Simulation summary

the study of a defect (r²SCAN+rVV10, against HSE06's band edges) predicts that boron at the carbon position in perfluoropentacene (C₂₂F₁₄) has a ΔE_f of the defect at midgap under optimal growth conditions for its formation of 2.05 eV.
the study of a defect (r²SCAN, against HSE06's band edges) predicts that antimony at the selenium position in ordered RuSe₀.₅S₁.₅ (No. 4) has a ΔE_f of the defect at midgap under optimal growth conditions for its formation of 1.84 eV and a mid-gap defect formation energy minimised over sites and allowed chemical potentials of 1.84 eV.
the study of a defect (r²SCAN, against HSE06's band edges) gives interstitial S in Zn2HfO4 (C2/m) a ΔE_f of the defect at midgap under optimal growth conditions for its formation of 3.06 eV and a midgap interstitial formation energy E_form relative to the elemental phase of 2.51 eV.
the study of a defect (r²SCAN+rVV10, against HSE06's band edges) predicts that a chlorine interstitial in beta-SnS (No. 63) has a ΔE_f of the defect at midgap under optimal growth conditions for its formation of 1.95 eV and a midgap interstitial formation energy E_form relative to the elemental phase of 0.32 eV.
the study of a defect (r²SCAN+rVV10, against HSE06's band edges) predicts that a silver interstitial in Sn₃WO₆ (No. 15) has a ΔE_f of the defect at midgap under optimal growth conditions for its formation of 0.20 eV and a midgap interstitial formation energy E_form relative to the elemental phase of 0.20 eV.
the study of a defect (r²SCAN+rVV10, against HSE06's band edges) predicts that a hydrogen interstitial in Sn₃S₄ (No. 12) has a ΔE_f of the defect at midgap under optimal growth conditions for its formation of 0.47 eV.
the study of a defect (r²SCAN, against HSE06's band edges) gives a gold interstitial in LaNb₇O₁₂ (No. 14) a ΔE_f of the defect at midgap under optimal growth conditions for its formation of 4.30 eV and a midgap interstitial formation energy E_form relative to the elemental phase of 4.30 eV.
the study of a defect (r²SCAN+rVV10, against HSE06's band edges, with one trapped carrier's self-interaction removed) gives zirconium at the niobium position in Rb₂AgNbS₄ (No. 70) a ΔE_f of the defect at midgap under optimal growth conditions for its formation of 0.66 eV.
the study of a defect (r²SCAN+rVV10, against HSE06's band edges) gives an aluminum interstitial in Ag₂CuPTe₄ (No. 82) a ΔE_f of the defect at midgap under optimal growth conditions for its formation of 2.11 eV and a midgap interstitial formation energy E_form relative to the elemental phase of 0.64 eV.
the study of a defect (r²SCAN, against HSE06's band edges) predicts that the oxygen self-interstitial in AgCuGa₂O₄ (No. 187) has a ΔE_f of the defect at midgap under optimal growth conditions for its formation of 1.23 eV and a midgap interstitial formation energy E_form relative to the elemental phase of 0.13 eV.
the study of a defect (r²SCAN, against HSE06's band edges) gives a lithium interstitial in ordered GaSb₀.₁₂₅As₀.₈₇₅ (No. 216) a ΔE_f of the defect at midgap under optimal growth conditions for its formation of 0.43 eV and a midgap interstitial formation energy E_form relative to the elemental phase of -0.44 eV.
the study of a defect (r²SCAN, against HSE06's band edges, with one trapped carrier's self-interaction removed) predicts that Si on P's site in AgMoO2(PO4) (P21/c) has a ΔE_f of the defect at midgap under optimal growth conditions for its formation of 1.28 eV.